Crystal & Symmetry & System & Method & Remark & Result \\
\hline
Cd$_{2}$SSe & - & two-dimensional crystal, constrained to the Sn$_{2}$SSe lattice & DFT (PBEsol) & - & ionization energy 5.41 eV \\
ReMoNb$_{2}$S$_{8}$ & #25 & -0.8% axial strain in the [100] direction & GFN1-xTB (tight binding) & - & density of states within about 0.4 eV of the Fermi level 0.353 states/eV per atom; energy relative to the unstrained cell 0.376 meV/atom; uniaxial stress, positive in tension -1.071 GPa \\
ZnCdTe$_{2}$ & #156 & - & DFT (PBE) & - & elastic constant C33 75.07 GPa; elastic constant C44 13.75 GPa; Poisson's ratio (Hill average) 0.324; longitudinal speed of sound in a polycrystal 3.288 km/s; transverse speed of sound in a polycrystal 1.678 km/s; elastic Debye temperature 174.0 K \\
InSc$_{4}$N$_{5}$ & #166 & +0.75% axial strain in the [11$\bar{2}$0] direction & DFT (r2SCAN) & - & hole mass (harmonic mean over directions) 0.401 m_e; energy relative to the unstrained cell 0.625 meV/atom; uniaxial stress, positive in tension 2.652 GPa \\
WHfC$_{2}$ & #123 & constrained to the HfNbC$_{2}$ lattice & DFT (PBE) & - & bulk modulus 244 GPa \\
Nb$_{5}$TaAsP$_{5}$ & #8 & +2.25% shear deformation between [001] and [010] & rSCAN & - & density of states within about 0.4 eV of the Fermi level 0.226 states/eV per atom \\
CdBrI & - & two-dimensional crystal & WC & doubtful & electron affinity 3.74 eV \\
TiZrS$_{3}$Se & #156 & +1% axial strain in the [11$\bar{2}$0] direction & r2SCAN+D3(BJ) & - & computed band gap 0.19 eV \\
FeSrNS$_{2}$ & #123 & - & DFT (PBE) & - & computed band gap 0.00 eV \\
PdNi3Ge4 & Pm & -0.75% uniaxial strain along [001] & SevenNet-0 (machine-learned potential) & - & volume 14.4 Å³/atom \\
V4C & Pm-3m & - & PET-MAD-S 1.6 (machine-learned potential) & - & longitudinal speed of sound in a polycrystal 6.166 km/s; transverse speed of sound in a polycrystal 1.697 km/s; elastic Debye temperature 249.4 K \\
NbZrSrBaO$_{6}$ & #216 & ε$_{biax}$ = -0.8% in the (110) plane & DFT (PBEsol) & - & volume 13.6 Å³/atom \\
Zr$_{5}$CaBa$_{4}$O$_{15}$ & #65 & -2% axial strain in the [001] direction & DFT (PBE) & - & longest distance from Ba to its first shell of neighbours 3.113 Å; mean transverse strain 0.429 % \\
Zn$_{3}$Ca$_{2}$Ba$_{2}$HgO$_{8}$ & #123 & -0.8% axial strain in the [100] direction & DFT (PBEsol) & - & volume 14.9 Å³/atom \\
In$_{2}$TeSe & #8 & +3.38% shear deformation between [001] and [010] & PBE0@PBE & - & computed band gap 1.44 eV \\
InBSb2 & P3m1 & - & DFT (PBE) & - & density of states within about 0.2 eV of the Fermi level 0.254 states/eV per atom; mean Fermi velocity 4.766 10⁵ m/s \\